K2CuP in Cmcm, neutral v_{P}, 32-atom supercell, referenced to the pure elements by PBEsol -> formation enthalpy 3.60 eV